OsRuAl4 (Pmc2_1) by r²SCAN → heat of formation -0.59 eV/atom